{"formula": "monoclinic MnCoAs2P2", "sg": "No. 3", "case": "(2,2) superlattice", "xc": "PBEsol", "atomic volume [Å³/atom]": 14}
{"formula": "tetragonal Sn2CSi", "sg": "No. 115", "xc": "r²SCAN", "atomic volume [Å³/atom]": 21}